Computed values

r2SCAN+rVV10 run on zinc blende ZnO co-doped with 25% Na and 25% Sc on the cation sites, stress-free, one quasi-random Zn24Na12Sc12O48 cell finished: mean Bader charge on Zn atoms = 1.26 e, mean Bader charge on Sc atoms = 2.00 e, mean Bader charge on Na atoms = 0.85 e, mean Bader charge on O atoms = -1.34 e
r2SCAN+rVV10 run on planar-constrained hexagonal h-ZnO with 25% of the cations replaced by Cd, clamped to the wurtzite phase's (0001) plane at +1% biaxial strain, one quasi-random Zn36Cd12O48 cell finished: mean Bader charge on Zn atoms = 1.30 e, mean Bader charge on Cd atoms = 1.23 e, mean Bader charge on O atoms = -1.28 e
r2SCAN+rVV10 run on cubic rocksalt (B1) ZnO with 16.7% manganese substitution on the cation sublattice, stress-free, one quasi-random Zn40Mn8O48 cell finished: mean Bader charge on Zn atoms = 1.33 e, mean Bader charge on Mn atoms = 1.49 e, mean Bader charge on O atoms = -1.35 e